We ran r2SCAN meta-GGA on Pt2Sc2Sn (P4/mbm) and found that its computed bandgap energy is 0.00 eV.

When RhTiRuSe4 (Cm) is calculated with r2SCAN meta-GGA, the computed bandgap energy is 0.00 eV.